Simulation summary

Q: What does DFT (LDA) give for the (100) surface of LaYBi (P4/nmm) (6.9 Å film)?
A: The electronic density of states near the Fermi level (within about 0.2 eV) is 1.713 states/eV per atom.

Q: What does hybrid DFT (HSE06) give for the (110) facet of Pd2AuAg2In2 (C2/m) (film 11.3 angstroms in thickness)?
A: The electronic density of states near the Fermi level (within about 0.2 eV) is 0.290 states/eV per atom.

Task: estimate the DFT (r2SCAN) result for the (11-20) facet of SrAuAs (P-6m2) (film 6.7 angstroms in thickness).
Answer: electronic density of states near the Fermi level (within about 0.2 eV) 0.183 states/eV per atom

Q: What does hybrid DFT (HSE06) give for the (11-20) surface of FeIr2 (P-3m1) (6.7 Å film)?
A: The electronic density of states near the Fermi level (within about 0.2 eV) is 0.520 states/eV per atom, the degree of spin polarisation around E_F is -11.31 % and the largest local magnetic moment (spin contribution) is 3.638 μB.

Q: What does HISS give for HfZr3CN3 (P4mm)?
A: The electronic density of states near the Fermi level (within about 0.2 eV) is 0.239 states/eV per atom.

Task: estimate the r²SCAN+D4+SOC result for the (100) facet of Au6Ag2Zn3 (C2/m) (film 9.2 angstroms in thickness) (remark: doubtful).
Answer: electronic density of states near the Fermi level (within about 0.2 eV) 0.323 states/eV per atom

Q: What does DFT (r2SCAN) give for the (100) facet of Ca2In3 (Fdd2) (film 8.1 angstroms in thickness)?
A: The electronic density of states near the Fermi level (within about 0.2 eV) is 0.539 states/eV per atom.

Task: estimate the hybrid DFT (HSE06) result for the (100) facet of CaLaZn (I4mm) (film 3.6 angstroms in thickness) (remark: doubtful).
Answer: electronic density of states near the Fermi level (within about 0.2 eV) 0.985 states/eV per atom

Task: estimate the HISS result for the (001) facet of Ca4Mg (P-42_1c) (film 7.7 angstroms in thickness).
Answer: electronic density of states near the Fermi level (within about 0.2 eV) 0.763 states/eV per atom

Q: What does DFT (r2SCAN) give for a slab model of the (11-20) surface of Sr2LaTe3 (approximately 9 Å thick, {110} in cubic notation, with barium replacing the outermost strontium)?
A: The electronic density of states near the Fermi level (within about 0.2 eV) is 0.357 states/eV per atom.

Task: estimate the DFT-PBEsol result for the (110) facet of Ca2MgAu (P4/mmm) (film 10.2 angstroms in thickness) (remark: doubtful).
Answer: electronic density of states near the Fermi level (within about 0.2 eV) 0.800 states/eV per atom

Q: What does DFT-PBEsol give for the (001) facet of AgCu4 (C2/m) (film 12.4 angstroms in thickness) (remark: doubtful)?
A: The electronic density of states near the Fermi level (within about 0.2 eV) is 0.339 states/eV per atom.

Task: estimate the HISS result for the (001) facet of FeZn2 (Cmcm) (film 4.2 angstroms in thickness) (remark: doubtful).
Answer: electronic density of states near the Fermi level (within about 0.2 eV) 0.272 states/eV per atom

Q: What does DFT (r2SCAN) give for a slab model of the (100) surface of Sc2Se (about 7 Å thick, with lutetium in place of the outermost scandium)?
A: The electronic density of states near the Fermi level (within about 0.2 eV) is 0.903 states/eV per atom.

Task: estimate the DFT (r2SCAN) result for the (11-20) facet of Sc2InSe (P6_3/mmc) (film 5.4 angstroms in thickness).
Answer: electronic density of states near the Fermi level (within about 0.2 eV) 0.843 states/eV per atom

Task: estimate the r²SCAN+rVV10 result for the (100) facet of SrNi4P2 (Cmmm) (film 9.7 angstroms in thickness).
Answer: electronic density of states near the Fermi level (within about 0.2 eV) 0.705 states/eV per atom